Crystal; Symmetry; Theory; Result
Cr2CuFeO7; P1, triclinic; r²SCAN+U; "elastic tensor component C44 48.6 GPa; elastic tensor component C55 50.3 GPa; elastic tensor component C66 51.4 GPa; elastic tensor component C14 7.6 GPa; elastic tensor component C15 -12.3 GPa; elastic tensor component C16 10.0 GPa"
C13H10NO2P; C2, monoclinic; r²SCAN+rVV10; "elastic tensor component C11 16.9 GPa; elastic tensor component C12 10.7 GPa; elastic tensor component C13 4.8 GPa; elastic tensor component C22 25.1 GPa; elastic tensor component C23 8.3 GPa; elastic tensor component C33 22.6 GPa"
BeCdSe2; Cm, monoclinic; r2SCAN meta-GGA; "elastic tensor component C11 112 GPa; elastic tensor component C12 30.1 GPa; elastic tensor component C13 45.8 GPa; elastic tensor component C22 98.5 GPa; elastic tensor component C23 46.3 GPa; elastic tensor component C33 112 GPa"
pyrophanite (MnO3Ti); -; r²SCAN+U; "elastic tensor component C11 317 GPa; elastic tensor component C12 155 GPa; elastic tensor component C13 106 GPa; elastic tensor component C33 245 GPa; elastic tensor component C44 54.8 GPa; elastic tensor component C14 12.7 GPa"
Ga2MnS3Te; P1, triclinic; r2SCAN meta-GGA; "elastic tensor component C11 57.0 GPa; elastic tensor component C12 29.2 GPa; elastic tensor component C13 34.8 GPa; elastic tensor component C22 61.1 GPa; elastic tensor component C23 36.0 GPa; elastic tensor component C33 61.2 GPa"
Hf2Co4Ga3; C2/m; r2SCAN meta-GGA; elastic tensor component C46 21.6 GPa
CuScSrTe3; Cmcm, orthorhombic; r²SCAN+rVV10; "elastic tensor component C44 7.1 GPa; elastic tensor component C55 27.4 GPa; elastic tensor component C66 37.4 GPa"
CIn2La6; Fm-3m, cubic; r2SCAN meta-GGA; "elastic tensor component C11 73.1 GPa; elastic tensor component C12 24.3 GPa; elastic tensor component C44 27.9 GPa"
Mo6S8Sc; R-3, rhombohedral; r2SCAN meta-GGA; elastic tensor component C15 8.5 GPa
Cd4BeSe5; I-4; r²SCAN+rVV10; "elastic tensor component C11 78.9 GPa; elastic tensor component C12 44.4 GPa; elastic tensor component C13 50.8 GPa; elastic tensor component C33 76.1 GPa; elastic tensor component C44 27.3 GPa; elastic tensor component C66 21.8 GPa"
AgAl4Ba2Zn3; P-4m2, tetragonal; r2SCAN meta-GGA; "elastic tensor component C11 102 GPa; elastic tensor component C12 15.1 GPa; elastic tensor component C13 42.0 GPa; elastic tensor component C33 73.5 GPa; elastic tensor component C44 33.6 GPa; elastic tensor component C66 23.3 GPa"
Ag2BPd6; Fm-3m, cubic; r2SCAN meta-GGA; "elastic tensor component C11 197 GPa; elastic tensor component C12 137 GPa; elastic tensor component C44 52.9 GPa"
Ru4Si3; Pnma, orthorhombic; r2SCAN meta-GGA; "elastic tensor component C44 134 GPa; elastic tensor component C55 133 GPa; elastic tensor component C66 159 GPa"
Cr3Mn3B4; Amm2; r2SCAN meta-GGA; "elastic tensor component C44 194 GPa; elastic tensor component C55 223 GPa; elastic tensor component C66 241 GPa"
OPb; I4/m, tetragonal; r²SCAN+rVV10; elastic tensor component C16 1.3 GPa
In2IrLi; Fm-3m, cubic; r2SCAN meta-GGA; "elastic tensor component C11 141 GPa; elastic tensor component C12 106 GPa; elastic tensor component C44 75.8 GPa"
V2SiO4; Pnma; r²SCAN+U; "elastic tensor component C11 193 GPa; elastic tensor component C12 93.7 GPa; elastic tensor component C13 113 GPa; elastic tensor component C22 199 GPa; elastic tensor component C23 115 GPa; elastic tensor component C33 274 GPa"
Ni7PtSi8; P-1, triclinic; r2SCAN meta-GGA; "elastic tensor component C44 125 GPa; elastic tensor component C55 115 GPa; elastic tensor component C66 84.8 GPa; elastic tensor component C14 0.2 GPa; elastic tensor component C15 0.2 GPa; elastic tensor component C16 13.6 GPa"
C30H32N6NiO4P2S4; P-1; r²SCAN+rVV10; "elastic tensor component C11 16.8 GPa; elastic tensor component C12 2.3 GPa; elastic tensor component C13 10.0 GPa; elastic tensor component C22 18.9 GPa; elastic tensor component C23 10.0 GPa; elastic tensor component C33 38.3 GPa"
Pt3SiY; P4mm, tetragonal; r2SCAN meta-GGA; "elastic tensor component C11 250 GPa; elastic tensor component C12 127 GPa; elastic tensor component C13 133 GPa; elastic tensor component C33 293 GPa; elastic tensor component C44 70.8 GPa; elastic tensor component C66 96.7 GPa"
Ni8Si2Zn; Immm, orthorhombic; r2SCAN meta-GGA; "elastic tensor component C11 320 GPa; elastic tensor component C12 158 GPa; elastic tensor component C13 167 GPa; elastic tensor component C22 272 GPa; elastic tensor component C23 180 GPa; elastic tensor component C33 243 GPa"
Ba5SrBi4; C2/m; r²SCAN+rVV10; "elastic tensor component C11 34.4 GPa; elastic tensor component C12 23.1 GPa; elastic tensor component C13 9.7 GPa; elastic tensor component C22 45.3 GPa; elastic tensor component C23 17.8 GPa; elastic tensor component C33 54.0 GPa"
LaNiZn; C2/m; r2SCAN meta-GGA; "elastic tensor component C11 77.8 GPa; elastic tensor component C12 67.6 GPa; elastic tensor component C13 53.1 GPa; elastic tensor component C22 106 GPa; elastic tensor component C23 69.7 GPa; elastic tensor component C33 96.8 GPa"
Mo2O8SmTl; P4/nnc, tetragonal; r2SCAN meta-GGA; "elastic tensor component C11 82.7 GPa; elastic tensor component C12 28.0 GPa; elastic tensor component C13 45.1 GPa; elastic tensor component C33 111 GPa; elastic tensor component C44 41.0 GPa; elastic tensor component C66 27.0 GPa"
CdMg5O6; C2/m, monoclinic; r2SCAN meta-GGA; "elastic tensor component C44 97.7 GPa; elastic tensor component C55 102 GPa; elastic tensor component C66 112 GPa; elastic tensor component C15 18.0 GPa; elastic tensor component C25 -17.6 GPa; elastic tensor component C35 -1.5 GPa"
AgRu5Sc6; Immm, orthorhombic; r2SCAN meta-GGA; "elastic tensor component C11 214 GPa; elastic tensor component C12 87.7 GPa; elastic tensor component C13 118 GPa; elastic tensor component C22 231 GPa; elastic tensor component C23 92.8 GPa; elastic tensor component C33 216 GPa"
BaCaVO(PO4)2; P21/c; r²SCAN+U; elastic tensor component C46 17.5 GPa
LaSi; Cmcm; r2SCAN meta-GGA; "elastic tensor component C44 48.4 GPa; elastic tensor component C55 68.5 GPa; elastic tensor component C66 44.0 GPa"
C8H18BrLiN2O4; Fdd2; r²SCAN+rVV10; "elastic tensor component C11 26.0 GPa; elastic tensor component C12 10.3 GPa; elastic tensor component C13 16.6 GPa; elastic tensor component C22 34.0 GPa; elastic tensor component C23 6.8 GPa; elastic tensor component C33 17.2 GPa"
Al2MgZn2; I4/mmm, tetragonal; r2SCAN meta-GGA; "elastic tensor component C11 103 GPa; elastic tensor component C12 74.6 GPa; elastic tensor component C13 32.4 GPa; elastic tensor component C33 171 GPa; elastic tensor component C44 34.6 GPa; elastic tensor component C66 31.5 GPa"
In2LaSe4Y; P2/m, monoclinic; r²SCAN+rVV10; "elastic tensor component C11 72.2 GPa; elastic tensor component C12 21.1 GPa; elastic tensor component C13 27.9 GPa; elastic tensor component C22 70.6 GPa; elastic tensor component C23 27.4 GPa; elastic tensor component C33 67.2 GPa"
C10H6CdN10O6; C2/c, monoclinic; r²SCAN+rVV10; "elastic tensor component C44 7.5 GPa; elastic tensor component C55 9.9 GPa; elastic tensor component C66 13.3 GPa; elastic tensor component C15 3.6 GPa; elastic tensor component C25 0.5 GPa; elastic tensor component C35 3.5 GPa"